Computed values

With r²SCAN+rVV10, we obtain for the removal of one surface atom as Ir(g) on initially bare Ir(100), after adsorbing 0.9 N per nm² (1.18 nm² cell) (remark: not checked against measurements; an upper bound) an energy of removal at the most favourable site found, using surface ligands where any are needed of 7.95 eV.

Calculations on the removal of one surface atom as AuCl(g) on Cl adsorbed on clean Au(111), coverage 3.4 nm⁻² (simulation cell with a 0.87 nm² cross-section parallel to the surface) with r²SCAN+rVV10 (remark: not checked against measurements; an upper bound) yield an energy of removal at the most favourable site found, using surface ligands where any are needed of 3.79 eV.

Calculations on the removal of one surface atom as Rh(g) on Cl adsorbed on clean Rh(111), coverage 1.3 nm⁻² (simulation cell with a 0.75 nm² cross-section parallel to the surface) with RPBE//r²SCAN+rVV10 (remark: not checked against measurements; an upper bound; its electronic state is in doubt; r2SCAN+rVV10's magnetism here may be an artefact) yield an energy of removal at the most favourable site found, using surface ligands where any are needed of 5.88 eV.

Calculations on the removal of one surface atom as SiO(g) on CoSi₂(111) (Si/Co/Si trilayer termination) + 24.6 O/nm² (adsorbed on the bare surface) (simulation cell with a 1.10 nm² cross-section parallel to the surface) with r²SCAN+rVV10 (remark: not checked against measurements; a rebuilt layer, which a real surface needn't reach; an upper bound; the slab may be too thin) yield an energy of removal at the most favourable site found, using surface ligands where any are needed of 6.28 eV.

With RPBE//r²SCAN+rVV10, we obtain for the removal of one surface atom as H2O(g) on rearranged form of bare monoclinic ZrO2(001), after adsorbing 8.4 HCl per nm² (1.07 nm² cell) (remark: not checked against measurements; a rebuilt layer, which a real surface needn't reach; an upper bound) an energy of removal at the most favourable site found, using surface ligands where any are needed of 0.83 eV.

Calculations on the removal of one surface atom as GeCl4(g) on surface obtained from bare rutile GeO₂(110) by removing 5.6 O per nm² and incorporating 2 Cl for every O lost (simulation cell with a 1.07 nm² cross-section parallel to the surface) with HSE06//r²SCAN+rVV10 (remark: not checked against measurements; a rebuilt layer, which a real surface needn't reach; an upper bound; sensitive to the slab's thickness) yield an energy of removal at the most favourable site found, using surface ligands where any are needed of 0.14 eV.

With HSE06//r²SCAN+rVV10, we obtain for the removal of one surface atom as GeH(g) on clean Si₀.₅Ge₀.₅(100)-p(2×2) with asymmetric dimers after uptake of 6.5 H/nm² (simulation cell with a 1.23 nm² cross-section parallel to the surface) (remark: not checked against measurements; an upper bound; one random arrangement of the alloy) an energy of removal at the most favourable site found, using surface ligands where any are needed of 5.79 eV.

Calculations on the removal of one surface atom as H2O(g) on initially bare α-quartz SiO2(0001), closed by siloxane bridges, after adsorbing 2.8 HCl per nm² (1.44 nm² cell) with rev-vdW-DF2//r²SCAN+rVV10 (remark: not checked against measurements; a rebuilt layer, which a real surface needn't reach; an upper bound) yield an energy of removal at the most favourable site found, using surface ligands where any are needed of 2.15 eV.